With r²SCAN, we obtain for a LaMn₂SiN(100) slab in Cmcm (slab thickness = 7.6 Å) (remark: not the ground state; doubtful: it includes the strain energy of another functional's geometry) a specific surface energy of 1.62 J m⁻².
With MS0, we obtain for the (11-20) surface of Mg3Hf2 in R-3m (11.1 Å film) (remark: doubtful: it includes the strain energy of another functional's geometry) a specific surface energy of 1.28 J m⁻².
With HSE06, we obtain for a Ca₈PN₄(001) slab in F4̄3m (slab thickness = 15.7 Å) (remark: doubtful: it includes the strain energy of another functional's geometry) a specific surface energy of 0.43 J m⁻².
With SevenNet-l3i5 (machine-learned potential), we obtain for a CaZn₂Bi₂(101̄1) slab in P3̄m1 (slab thickness = 10.4 Å) a specific surface energy of 0.20 J m⁻².
With r²SCAN, we obtain for a TiPdSi(001) slab in Pnma (slab thickness = 7.4 Å) a specific surface energy of 2.35 J m⁻².
Calculations on a BaAuSn(112̄0) slab in P6₃/mmc (slab thickness = 9.4 Å) with HSE06 (remark: doubtful: it includes the strain energy of another functional's geometry) yield a specific surface energy of 0.66 J m⁻².
Calculations on the (0001) surface of Mg4In3 in P63/m (7.9 Å film) with LDA (remark: doubtful: it includes the strain energy of another functional's geometry) yield a specific surface energy of 0.60 J m⁻².
With GGA-PBEsol, we obtain for a Cs₂CdAsH(100) slab in P2₁/m (slab thickness = 21.7 Å) a specific surface energy of 0.10 J m⁻².
With GGA-PBEsol, we obtain for the (110) surface of Ca2BiAs in P4/mmm (12.5 Å film) a specific surface energy of 0.55 J m⁻².
Calculations on a NbNiAs(001) slab in Pnma (slab thickness = 3.6 Å) with HSE06 (remark: doubtful: it includes the strain energy of another functional's geometry) yield a specific surface energy of 1.88 J m⁻².
Calculations on a Sc₂NiGa(110) slab in P4/mmm (slab thickness = 6.8 Å) with r2SCAN+rVV10 yield a specific surface energy of 1.59 J m⁻².
Calculations on a Ru₂RhAl₃(110) slab in P4/mmm (slab thickness = 8.4 Å) with r2SCAN-L (remark: doubtful: it includes the strain energy of another functional's geometry) yield a specific surface energy of 2.18 J m⁻².
With BLYP, we obtain for the (11-20) surface of La2CoAlO6 in R-3 (8.0 Å film) (remark: doubtful: it includes the strain energy of another functional's geometry) a specific surface energy of 1.11 J m⁻².
With HSE06, we obtain for a MgHfPtPd(110) slab in F4̄3m (slab thickness = 6.8 Å) (remark: doubtful: it includes the strain energy of another functional's geometry) a specific surface energy of 1.44 J m⁻².
Calculations on a SrInAlTe₄(100) slab in P4/nbm (slab thickness = 8.2 Å) with PET-OMat-S (machine-learned potential) yield a specific surface energy of 0.14 J m⁻².
Calculations on a Sn₄Bi₂P(101̄1) slab in R3̄m (slab thickness = 3.7 Å) with GGA-PBEsol yield a specific surface energy of 0.54 J m⁻².
Calculations on a FeCoPdNi(110) slab in P4mm (slab thickness = 7.2 Å) with r²SCAN (remark: doubtful: it includes the strain energy of another functional's geometry) yield a specific surface energy of 1.94 J m⁻².
With r²SCAN, we obtain for an Ag₂CuSbSe₄(100) slab in I4̄2m (slab thickness = 5.7 Å) a specific surface energy of 0.46 J m⁻².
Calculations on a CaFeNiSi₂(100) slab in I4̄m2 (slab thickness = 5.8 Å) with PBEsol+SOC (remark: doubtful: it includes the strain energy of another functional's geometry) yield a specific surface energy of 1.86 J m⁻².
Calculations on a Mg₃Zn₃S₅Se(010) slab in Cm (slab thickness = 5.9 Å) with HSE12 (remark: doubtful: it includes the strain energy of another functional's geometry) yield a specific surface energy of 0.57 J m⁻².
With HISS, we obtain for a Ti₇Rh(100) slab in Immm (slab thickness = 4.6 Å) (remark: doubtful: it includes the strain energy of another functional's geometry) a specific surface energy of 2.25 J m⁻².
With GGA-PBEsol, we obtain for a Nb₂Mn₃Al(101̄0) slab in P6₃/mmc (slab thickness = 8.3 Å) a specific surface energy of 3.10 J m⁻².
Calculations on a Sr₂InNbO₆(010) slab in P2₁/c (slab thickness = 5.8 Å) with GGA-PBEsol yield a specific surface energy of 1.01 J m⁻².
Calculations on a Hf₃NbCN₂(010) slab in Imm2 (slab thickness = 11.3 Å) with HSE06 (remark: doubtful: it includes the strain energy of another functional's geometry) yield a specific surface energy of 1.55 J m⁻².
With LDA, we obtain for the (10-10) surface of Ti6CuTe2 in P-62m (12.2 Å film) (remark: doubtful: it includes the strain energy of another functional's geometry) a specific surface energy of 1.54 J m⁻².
Calculations on a Sc₄NS(010) slab in C2/m (slab thickness = 10.0 Å) with HSE06 (remark: doubtful: it includes the strain energy of another functional's geometry) yield a specific surface energy of 1.52 J m⁻².
With vdW-DF3-opt1, we obtain for a cubic Zr₂C(001) slab in Fd3̄m (slab thickness = 4.7 Å) (remark: doubtful: it includes the strain energy of another functional's geometry) a specific surface energy of 1.92 J m⁻².
With HSE06, we obtain for the (10-10) surface of MgYAl in P-62m (6.3 Å film) (remark: doubtful: it includes the strain energy of another functional's geometry) a specific surface energy of 1.41 J m⁻².
Calculations on an Y₂BiTe(112̄0) slab in R3̄m (slab thickness = 6.6 Å) with r²SCAN yield a specific surface energy of 0.90 J m⁻².
With SG4, we obtain for an AlB₃As₄(112̄0) slab in R3m (slab thickness = 5.2 Å) (remark: doubtful: it includes the strain energy of another functional's geometry) a specific surface energy of 1.10 J m⁻².
With GGA-PBEsol, we obtain for a FeIr₂Rh(110) slab in Pmm2 (slab thickness = 6.5 Å) (remark: not the ground state) a specific surface energy of 2.48 J m⁻².
Calculations on a TiPt₂Al(110) slab in P4/mmm (slab thickness = 4.0 Å) with HSE06 (remark: doubtful: it includes the strain energy of another functional's geometry) yield a specific surface energy of 1.88 J m⁻².